| crystal | system | method | remark | Bader charge on the reacting O atom in the transition state [e] | Bader charge on the reacting H atom in the transition state [e] | Bader charge on the reacting Ru atom in the transition state [e] | Bader charge on the reacting C atom in the transition state [e] |
|---|---|---|---|---|---|---|---|
| methylated amorphous SiO<sub>2</sub> as a model for SiOCH, with 2.8 Si–CH<sub>3</sub> nm⁻² and 1.4 OH nm⁻² | reaction O-H* + Ru(EtCp)2 → O-Ru(EtCp)* + EtCpH (Ru(EtCp)2 = bis(ethylcyclopentadienyl)ruthenium) at a full inhibitor layer of methanesulfonic acid (bound by MeSO3H + OH* → CH3SO3* + H2O; 0.7 per nm²), 1.45 nm² surface unit cell | r2SCAN+rVV10 | one patch of a glass that a learned potential made; the slab may have a lower form | -1.44 | 0.42 | 0.81 | -0.18 |